DFT results

At the r²SCAN+rVV10 level, Ba,Ta-codoped polar orthorhombic Hf$_{0.5}$Zr$_{0.5}$O$_{2}$ (Pca2₁) with 6.25% Ba and 12.5% Ta on the cation sites (zero external stress, single Hf$_{13}$Zr$_{13}$Ta$_{4}$Ba$_{2}$O$_{64}$ SQS cell, concerted ferroelectric switching via tetragonal geometry) (remark: this method missed its lab check; real films switch at far lower fields) shows an ideal coercive field from the steepest point of the switching energy profile, forward of 12.5 MV/cm and a theoretical intrinsic coercivity from the steepest slope of the polarization-reversal path, backward of 13.6 MV/cm. According to DFT (r2SCAN), Pca2₁ HfO$_{2}$ with 6.25% Gd on cation sites, compensated by vacancies on 1.56% of O sites (Hf$_{30}$Gd$_{2}$O$_{63}$ SQS (one configuration), (001) film strained biaxially by -1%, collective polarization reversal, anions crossing the cation planes, Pbcm-mediated) (remark: the same calculation in r2SCAN+rVV10 missed its lab check; real films switch at far lower fields) has an ideal coercive field from the steepest point of the switching energy profile, forward of 19.5 MV/cm and a theoretical intrinsic coercivity from the steepest slope of the polarization-reversal path, backward of 19.1 MV/cm. At the DFT (r2SCAN) level, the polar Pca2₁ phase of ZrO$_{2}$ doped with C on 1.56% of anion sites and compensated by vacancies on 1.56% of O sites (stress-free Zr$_{32}$CO$_{62}$ supercell, uniform polarization switching with interchange of the polar and nonpolar layers) (remark: the same calculation in r2SCAN+rVV10 missed its lab check; real films switch at far lower fields) shows an ideal coercive field from the steepest point of the switching energy profile, forward of 5.7 MV/cm and a theoretical intrinsic coercivity from the steepest slope of the polarization-reversal path, backward of 5.2 MV/cm. At the DFT (r2SCAN) level, Pca2₁ ZrO$_{2}$ with 6.25% Ga on cation sites, compensated by vacancies on 1.56% of O sites (Zr$_{30}$Ga$_{2}$O$_{63}$ SQS (one configuration), (111) film strained biaxially by 0%, collective polarization reversal, anions crossing the cation planes, Pbcm-mediated) (remark: the same calculation in r2SCAN+rVV10 missed its lab check; real films switch at far lower fields) shows an ideal coercive field from the steepest point of the switching energy profile, forward of 15.3 MV/cm and a theoretical intrinsic coercivity from the steepest slope of the polarization-reversal path, backward of 14.0 MV/cm. According to DFT (r2SCAN), Zn,W-codoped polar orthorhombic Hf$_{0.5}$Zr$_{0.5}$O$_{2}$ (Pca2₁) with 6.25% Zn and 6.25% W on the cation sites (zero stress, single Hf$_{14}$Zr$_{14}$Zn$_{2}$W$_{2}$O$_{64}$ SQS cell, homogeneous polarization switching with polar and spacer layers interchanged) (remark: the same calculation in r2SCAN+rVV10 missed its lab check; another path to the same state is lower; real films switch at far lower fields) has an ideal coercive field from the steepest point of the switching energy profile, forward of 14.8 MV/cm and a theoretical intrinsic coercivity from the steepest slope of the polarization-reversal path, backward of 8.3 MV/cm. According to r²SCAN+rVV10, La,Mo-codoped polar orthorhombic ZrO$_{2}$ (Pca2₁) with 12.5% La and 6.25% Mo on the cation sites (zero external stress, single Zr$_{26}$La$_{4}$Mo$_{2}$O$_{64}$ SQS cell, concerted ferroelectric switching via tetragonal geometry) (remark: this method missed its lab check; the path passes a structure below both polar states; probably an upper bound; the tetragonal structure is distorted; real films switch at far lower fields) has an ideal coercive field from the steepest point of the switching energy profile, forward of 5.9 MV/cm and a theoretical intrinsic coercivity from the steepest slope of the polarization-reversal path, backward of 12.2 MV/cm. At the r²SCAN+rVV10 level, Pca2₁ ZrO$_{2}$ with 6.25% Ba on cation sites, compensated by vacancies on 3.12% of O sites (Zr$_{30}$Ba$_{2}$O$_{62}$ SQS (one configuration), (001) film strained biaxially by 0%, collective polarization reversal, anions crossing the cation planes, Pbcm-mediated) (remark: this method missed its lab check; real films switch at far lower fields) shows an ideal coercive field from the steepest point of the switching energy profile, forward of 14.8 MV/cm and a theoretical intrinsic coercivity from the steepest slope of the polarization-reversal path, backward of 14.6 MV/cm. According to DFT-LDA, Pca2₁ Hf$_{0.5}$Zr$_{0.5}$O$_{2}$ with 12.5% Ga on cation sites, compensated by vacancies on 3.12% of O sites (Hf$_{14}$Zr$_{14}$Ga$_{4}$O$_{62}$ SQS (one configuration), (001) film strained biaxially by -2%, collective polarization reversal, anions crossing the cation planes, Pbcm-mediated) (remark: the same calculation in r2SCAN+rVV10 missed its lab check; includes an atom's hop to another site; real films switch at far lower fields) has an ideal coercive field from the steepest point of the switching energy profile, forward of 13.8 MV/cm and a theoretical intrinsic coercivity from the steepest slope of the polarization-reversal path, backward of 11.6 MV/cm. At the DFT (r2SCAN) level, Ga-Lu co-doped wurtzite AlN with 4.17% Ga and 4.17% Lu on the cation sites (zero stress, single Al$_{44}$Ga$_{2}$Lu$_{2}$N$_{48}$ SQS, homogeneous polarization switching via the nonpolar h-BN-like phase) (remark: the same calculation in r2SCAN+rVV10 missed its lab check; real films switch at far lower fields) shows an ideal coercive field from the steepest point of the switching energy profile, forward of 31.7 MV/cm and a theoretical intrinsic coercivity from the steepest slope of the polarization-reversal path, backward of 32.0 MV/cm. At the DFT (r2SCAN) level, B-Lu co-doped wurtzite AlN with 4.17% B and 4.17% Lu on the cation sites (zero stress, single Al$_{44}$B$_{2}$Lu$_{2}$N$_{48}$ SQS, homogeneous polarization switching via the nonpolar h-BN-like phase) (remark: the same calculation in r2SCAN+rVV10 missed its lab check; real films switch at far lower fields) shows an ideal coercive field from the steepest point of the switching energy profile, forward of 32.8 MV/cm and a theoretical intrinsic coercivity from the steepest slope of the polarization-reversal path, backward of 33.2 MV/cm. According to DFT (r2SCAN), Pca2₁ ZrO$_{2}$ with 6.25% La on cation sites, compensated by vacancies on 1.56% of O sites (Zr$_{30}$La$_{2}$O$_{63}$ SQS (one configuration), (001) film strained biaxially by -2%, collective polarization reversal, anions crossing the cation planes, Pbcm-mediated) (remark: the same calculation in r2SCAN+rVV10 missed its lab check; real films switch at far lower fields) has an ideal coercive field from the steepest point of the switching energy profile, forward of 15.5 MV/cm and a theoretical intrinsic coercivity from the steepest slope of the polarization-reversal path, backward of 13.7 MV/cm. According to DFT (r2SCAN), Ca-Ti co-doped wurtzite Al$_{0.67}$Sc$_{0.33}$N with 2.08% Ca and 2.08% Ti on the cation sites (zero stress, single Al$_{30}$Sc$_{16}$TiCaN$_{48}$ SQS, homogeneous polarization switching via the nonpolar h-BN-like phase) (remark: the same calculation in r2SCAN+rVV10 missed its lab check; real films switch at far lower fields) has an ideal coercive field from the steepest point of the switching energy profile, forward of 12.7 MV/cm and a theoretical intrinsic coercivity from the steepest slope of the polarization-reversal path, backward of 12.2 MV/cm. According to DFT (r2SCAN), wurtzite AlN with Be on 8.33% of the cation sites and Sn on 8.33% of the cation sites (stress-free, one quasi-random Al40Be4Sn4N48 cell, uniform polarization reversal through the layered hexagonal structure) (remark: the same calculation in r2SCAN+rVV10 missed its lab check; real films switch at far lower fields) has an ideal coercive field from the steepest point of the switching energy profile, forward of 27.7 MV/cm and a theoretical intrinsic coercivity from the steepest slope of the polarization-reversal path, backward of 28.7 MV/cm. According to DFT-LDA, Pca2₁ Hf$_{0.5}$Zr$_{0.5}$O$_{2}$ with 12.5% Sc on cation sites, compensated by vacancies on 3.12% of O sites (uniform switching through the tetragonal structure, (001) film, ε$_{biax}$ = 0%, one quasirandom Hf$_{14}$Zr$_{14}$Sc$_{4}$O$_{62}$ cell) (remark: the same calculation in r2SCAN+rVV10 missed its lab check; real films switch at far lower fields) has an ideal coercive field from the steepest point of the switching energy profile, forward of 5.4 MV/cm and a theoretical intrinsic coercivity from the steepest slope of the polarization-reversal path, backward of 3.6 MV/cm. At the r²SCAN+rVV10 level, wurtzite Zn$_{0.67}$Mg$_{0.33}$O doped with Zr (4.17% of cation sites), charge-compensated by cation vacancies (4.17% of cation sites) (zero stress, single Zn$_{28}$Mg$_{16}$Zr$_{2}$O$_{48}$ SQS, homogeneous polarization switching via the nonpolar h-BN-like phase) (remark: this method missed its lab check; real films switch at far lower fields) shows an ideal coercive field from the steepest point of the switching energy profile, forward of 4.7 MV/cm and a theoretical intrinsic coercivity from the steepest slope of the polarization-reversal path, backward of 5.6 MV/cm. At the DFT (r2SCAN) level, Pca2₁ HfO$_{2}$ with 6.25% Y on cation sites, compensated by vacancies on 1.56% of O sites (uniform switching through the tetragonal structure, (001) film, ε$_{biax}$ = -3%, one quasirandom Hf$_{30}$Y$_{2}$O$_{63}$ cell) (remark: the same calculation in r2SCAN+rVV10 missed its lab check; real films switch at far lower fields) shows an ideal coercive field from the steepest point of the switching energy profile, forward of 15.4 MV/cm and a theoretical intrinsic coercivity from the steepest slope of the polarization-reversal path, backward of 12.8 MV/cm. At the DFT (r2SCAN) level, polar orthorhombic (Pca21) Hf0.5Zr0.5O2 with Ba on 3.12% of the cation sites and compensating vacancies on 1.56% of the O sites ((111) film at -2% biaxial strain, one quasi-random Zr16Hf15BaO63 cell, uniform polarization reversal with the polar and spacer layers swapping roles) (remark: the same calculation in r2SCAN+rVV10 missed its lab check; real films switch at far lower fields) shows an ideal coercive field from the steepest point of the switching energy profile, forward of 11.8 MV/cm and a theoretical intrinsic coercivity from the steepest slope of the polarization-reversal path, backward of 4.7 MV/cm. At the DFT (PBEsol) level, Pca2₁ HfO$_{2}$ with 6.25% Nd on cation sites, compensated by vacancies on 1.56% of O sites (Hf$_{30}$Nd$_{2}$O$_{63}$ SQS (one configuration), (111) film strained biaxially by +2%, collective polarization reversal, anions crossing the cation planes, Pbcm-mediated) (remark: the same calculation in r2SCAN+rVV10 missed its lab check; real films switch at far lower fields) shows an ideal coercive field from the steepest point of the switching energy profile, forward of 19.4 MV/cm and a theoretical intrinsic coercivity from the steepest slope of the polarization-reversal path, backward of 18.5 MV/cm. According to r²SCAN+rVV10, Ti-doped polar orthorhombic HfO$_{2}$ (Pca2₁) with Ti on 6.25% of cation sites (biaxially strained (+2%) (001) film, single Hf$_{30}$Ti$_{2}$O$_{64}$ SQS, coherent polarization reversal by exchange of the polar and nonpolar spacer layers) (remark: this method missed its lab check; the path passes a structure below both polar states; probably an upper bound; real films switch at far lower fields) has an ideal coercive field from the steepest point of the switching energy profile, forward of 32.0 MV/cm and a theoretical intrinsic coercivity from the steepest slope of the polarization-reversal path, backward of 25.8 MV/cm. According to DFT (r2SCAN), Ti-doped polar orthorhombic Hf$_{0.25}$Zr$_{0.75}$O$_{2}$ (Pca2₁) with Ti on 3.12% of cation sites (zero external stress, single Zr$_{24}$Hf$_{7}$TiO$_{64}$ SQS cell, concerted ferroelectric switching via tetragonal geometry) (remark: the same calculation in r2SCAN+rVV10 missed its lab check; real films switch at far lower fields) has an ideal coercive field from the steepest point of the switching energy profile, forward of 11.4 MV/cm and a theoretical intrinsic coercivity from the steepest slope of the polarization-reversal path, backward of 10.8 MV/cm. According to r²SCAN+rVV10, Pca2₁ Hf$_{0.25}$Zr$_{0.75}$O$_{2}$ with 6.25% Sr on cation sites, compensated by vacancies on 3.12% of O sites (stress-free, single Zr$_{23}$Hf$_{7}$Sr$_{2}$O$_{62}$ special quasirandom structure, collective polarization reversal through the Pbcm intermediate with oxygen crossing the cation planes) (remark: this method missed its lab check; real films switch at far lower fields) has an ideal coercive field from the steepest point of the switching energy profile, forward of 16.2 MV/cm and a theoretical intrinsic coercivity from the steepest slope of the polarization-reversal path, backward of 16.2 MV/cm. According to DFT (r2SCAN), Pca2₁ HfO$_{2}$ with 12.5% Sc on cation sites, compensated by vacancies on 3.12% of O sites (biaxially strained (+2%) (001) film, single Hf$_{28}$Sc$_{4}$O$_{62}$ SQS, coherent polarization reversal by exchange of the polar and nonpolar spacer layers) (remark: the same calculation in r2SCAN+rVV10 missed its lab check; real films switch at far lower fields) has an ideal coercive field from the steepest point of the switching energy profile, forward of 22.2 MV/cm and a theoretical intrinsic coercivity from the steepest slope of the polarization-reversal path, backward of 15.1 MV/cm. According to DFT (PBEsol), polar orthorhombic (Pca21) Hf0.5Zr0.5O2 with Zn on 3.12% of the cation sites and compensating vacancies on 1.56% of the O sites ((111) film at 0% biaxial strain, one quasi-random Zr16Hf15ZnO63 cell, uniform polarization reversal with the polar and spacer layers swapping roles) (remark: the same calculation in r2SCAN+rVV10 missed its lab check; real films switch at far lower fields) has an ideal coercive field from the steepest point of the switching energy profile, forward of 11.4 MV/cm and a theoretical intrinsic coercivity from the steepest slope of the polarization-reversal path, backward of 9.8 MV/cm. At the DFT (r2SCAN) level, polar orthorhombic (Pca21) HfO2 with Y on 6.25% of the cation sites and Ta on 6.25% of the cation sites ((001) film at -2% biaxial strain, one quasi-random Hf28Y2Ta2O64 cell, uniform polarization reversal through the tetragonal structure) (remark: the same calculation in r2SCAN+rVV10 missed its lab check; real films switch at far lower fields) shows an ideal coercive field from the steepest point of the switching energy profile, forward of 21.4 MV/cm and a theoretical intrinsic coercivity from the steepest slope of the polarization-reversal path, backward of 24.1 MV/cm. At the DFT (r2SCAN) level, N/H anion-codoped Pca21 ZrO$_{2}$, N on 3.12% and H on 3.12% of the anion sublattice (stress-free Zr$_{32}$O$_{60}$N$_{2}$H$_{2}$ supercell, uniform polarization switching with interchange of the polar and nonpolar layers) (remark: the same calculation in r2SCAN+rVV10 missed its lab check; real films switch at far lower fields) shows an ideal coercive field from the steepest point of the switching energy profile, forward of 9.6 MV/cm and a theoretical intrinsic coercivity from the steepest slope of the polarization-reversal path, backward of 4.5 MV/cm. According to DFT (r2SCAN), Zn-Hf co-doped wurtzite GaN with 8.33% Zn and 8.33% Hf on the cation sites (ε = -2% (biaxial), (0001) film, Ga$_{40}$Zn$_{4}$Hf$_{4}$N$_{48}$ SQS supercell, collective wurtzite-to-wurtzite inversion via the layered-hexagonal geometry) (remark: the same calculation in r2SCAN+rVV10 missed its lab check; real films switch at far lower fields) has an ideal coercive field from the steepest point of the switching energy profile, forward of 43.6 MV/cm and a theoretical intrinsic coercivity from the steepest slope of the polarization-reversal path, backward of 42.9 MV/cm. At the DFT (PBEsol) level, polar orthorhombic (Pca21) ZrO2 with Sn on 6.25% of the cation sites ((001) film at +2% biaxial strain, one quasi-random Zr30Sn2O64 cell, uniform polarization reversal with oxygen crossing the cation planes, through Pbcm) (remark: the same calculation in r2SCAN+rVV10 missed its lab check; real films switch at far lower fields) shows an ideal coercive field from the steepest point of the switching energy profile, forward of 13.9 MV/cm and a theoretical intrinsic coercivity from the steepest slope of the polarization-reversal path, backward of 13.9 MV/cm. At the DFT (PBEsol) level, polar orthorhombic (Pca21) ZrO2 with Ca on 6.25% of the cation sites and Nb on 12.5% of the cation sites (stress-free, one quasi-random Zr26Nb4Ca2O64 cell, uniform polarization reversal through the tetragonal structure) (remark: the same calculation in r2SCAN+rVV10 missed its lab check; real films switch at far lower fields) shows an ideal coercive field from the steepest point of the switching energy profile, forward of 9.4 MV/cm and a theoretical intrinsic coercivity from the steepest slope of the polarization-reversal path, backward of 8.7 MV/cm. At the DFT-LDA level, N/Cl anion-codoped Pca21 ZrO$_{2}$, N on 3.12% and Cl on 3.12% of the anion sublattice (Pbcm-mediated uniform switching, O displaced through the metal planes, Zr$_{32}$O$_{60}$N$_{2}$Cl$_{2}$ supercell, no external stress) (remark: the same calculation in r2SCAN+rVV10 missed its lab check; real films switch at far lower fields) shows an ideal coercive field from the steepest point of the switching energy profile, forward of 14.1 MV/cm and a theoretical intrinsic coercivity from the steepest slope of the polarization-reversal path, backward of 13.9 MV/cm. At the DFT (PBEsol) level, Pca2₁ Hf$_{0.5}$Zr$_{0.5}$O$_{2}$ with 6.25% Ba on cation sites, compensated by vacancies on 3.12% of O sites (Hf$_{15}$Zr$_{15}$Ba$_{2}$O$_{62}$ SQS (one configuration), (111) film strained biaxially by -2%, collective polarization reversal, anions crossing the cation planes, Pbcm-mediated) (remark: the same calculation in r2SCAN+rVV10 missed its lab check; real films switch at far lower fields) shows an ideal coercive field from the steepest point of the switching energy profile, forward of 15.3 MV/cm and a theoretical intrinsic coercivity from the steepest slope of the polarization-reversal path, backward of 17.0 MV/cm. According to r²SCAN+rVV10, polar orthorhombic (Pca21) ZrO2 with Sr on 6.25% of the cation sites and W on 6.25% of the cation sites (stress-free, one quasi-random Zr28Sr2W2O64 cell, uniform polarization reversal with oxygen crossing the cation planes, through Pbcm) (remark: this method missed its lab check; real films switch at far lower fields) has an ideal coercive field from the steepest point of the switching energy profile, forward of 13.7 MV/cm and a theoretical intrinsic coercivity from the steepest slope of the polarization-reversal path, backward of 13.4 MV/cm. At the DFT (r2SCAN) level, Be-Sn co-doped wurtzite AlN with 16.7% Be and 16.7% Sn on the cation sites (zero stress, single Al$_{32}$Be$_{8}$Sn$_{8}$N$_{48}$ SQS, homogeneous polarization switching via the nonpolar h-BN-like phase) (remark: the same calculation in r2SCAN+rVV10 missed its lab check; real films switch at far lower fields) shows an ideal coercive field from the steepest point of the switching energy profile, forward of 29.1 MV/cm and a theoretical intrinsic coercivity from the steepest slope of the polarization-reversal path, backward of 28.4 MV/cm.